ZrNiGe in P6_3mc by r2SCAN meta-GGA => E_form -0.82 eV atom⁻¹